DFT results

the aqueous oxidation of the Ga-As bond of Ga(OH)2(H2O)-AsH2 (a cluster model of GaAs) by Br2, 3 further explicit waters, etchant at 1 mol/L, multistep oxidation by PBE0-D3(BJ)/SMD//B3LYP-D4 (remark: this method missed its lab check; no saddle was found, so a constrained structure stands in for it; in ωB97M-V/SMD it lies below a neighboring minimum, so is no barrier from that side; includes the metal's uptake of water; the metal may hold too few waters) → Gibbs energy of the second transition state relative to the separated reactants (As-Br forms, 25 °C) -151.8 kJ/mol
quartz (silica) in No. 154, H-Ge pair (Hᵢ–Ge(Si)), charge 0, spin 1/2, about C1 symmetry, nucleus: O with 2 Si at 1.61 to 1.62 Å, 2.79 Å from the atom with the most spin by DFT-HSE06 (remark: this charge is never the stable one) → net p spin on the atom (in its PAW sphere) 0.042 electrons
cleavage of chlorine from surface-bound SiCl₃F, with SiCl₂F and Cl both staying adsorbed, on Mo₅Si₃(110) terminated by silicon by harmonic transition-state theory on r²SCAN+rVV10//rev-vdW-DF2 (remark: the same calculation in rev-vdW-DF2 missed its lab check on barriers) → log10 of the forward rate constant in s⁻¹ (200 °C) 5.0, log10 of the forward rate constant in s⁻¹ (300 °C) 6.3, log10 of the forward rate constant in s⁻¹ (400 °C) 7.1, log10 of the backward rate constant in s⁻¹ (300 °C, per site at unit coverages) -5.8, log10 of the reaction probability per collision from the gas (300 °C) -6.6
aluminum in No. 225, N bound to a monovacancy, N adjacent to 4 Al by RPBE on rescaled r²SCAN geometries (remark: not checked against measurements; a site further from the vacancy may bind it more) → binding energy of interstitial N to the vacancy (positive if they attract, without zero-point energy) -0.03 eV, binding energy of interstitial N to the vacancy (positive if they attract, with zero-point energy from r2SCAN) -0.03 eV
amorphous indium gallium zinc oxide with an atomic ratio of In:Ga:Zn = 5:1:6, O atom (bonded to 3 In and 1 Zn; 2.60 Å from the defect) at interstitial H (charge -1; as H on metal; nearest metals In at 1.9 Å, In at 1.9 Å, In at 2.8 Å, Zn at 3.0 Å and Zn at 3.2 Å) by DFT-r2SCAN (remark: not checked against measurements; a learned potential made the glass; usually not the lowest form at this charge; without the cell's charged background, about 0.2 eV higher per unit of positive charge; with the core hole its sign may differ) → initial-state O 1s binding-energy shift (relative to its element's mean in the defect-free film) 0.01 eV, initial-state O 1s binding-energy shift (relative to the same atom without the defect) -0.07 eV
reaction Rh(EtCp)(cod)* → Rh(cod)* + (EtCp)* on Rh(111), cod: 1,5-cyclooctadiene by rev-vdW-DF2 (remark: this method missed its lab check; the path may rise further; only an estimate, as no saddle converged) → activation barrier from the adsorbed reactant 0.65 eV, energy of the transition state relative to the gas-phase reactant -0.92 eV
amorphous HfO₂ with 6.7 OH per 100 Å² of surface, reaction C4H10N* + H2O → BuNH2 + OH* at a full inhibitor layer of butylamine (bound by BuNH2 + OH* → C4H10N* + H2O; 4.2 per nm²), in-plane cell area 1.19 nm² by r²SCAN+rVV10 (remark: one patch of a glass that a learned potential made) → length of the new O-Hf bond in the product 2.22 Å
face-centred cubic rhodium (111) with a thin melt-quenched Al₂O₃ cap layer, 50×10¹⁴ atoms/cm² in the layer, 2-sample average, 100 Å² lateral cell by DFT-r2SCAN (remark: not checked against measurements; a learned potential made the layer) → fraction of reflected electrons that keep their in-plane wavevector 0.40, fraction of electrons reflected into another band 0.50
Ru(0001) surface with a 1/4 ML p(2×2) oxygen adlayer in hcp hollow sites, C atom (bonded to 3 H and Al, and to Ru of the surface) of intact adsorbed AlMe3, surface coverage 0.99 nm⁻² by r²SCAN+rVV10 (remark: partly dissociated, with a bond stretched by over 18%; at best metastable, as a reacted form is lower) → shortest bond length C-H 1.09 Å, longest bond length C-H 1.11 Å, bond length C-Al 2.14 Å, bond length C-Ru (to the surface) 2.29 Å, height above the adsorbate-free surface's top heavy atom 1.1 Å
the gas-phase dissociative electron attachment e⁻ + GeH2F2 → GeHF2⁻ + H by r²SCAN-D4//ωB97X-D3(BJ) (remark: not checked against measurements) → thermochemical threshold energy at 0 K 0.88 eV
the gas-phase dissociative electron attachment e⁻ + SnCl2(NMe2)2 → SnCl(NMe2)2 + Cl⁻ by r²SCAN-D4//ωB97X-D3(BJ) (remark: not checked against measurements) → thermochemical threshold energy at 0 K -0.15 eV
alpha-alumina in No. 167, Si-C pair (Si(Al)–C(O)), charge -1, atom: Si with 1 C at 1.72 Å and 5 O at 1.80 to 2.06 Å, part of the defect by HSE06 ΔSCF on r²SCAN geometries (remark: such values missed their lab check; the frozen core may make Si's shifts 10 to 20% too large) → core-level Si 2p binding-energy shift (relative to Si on Al's site at charge +1) -2.39 eV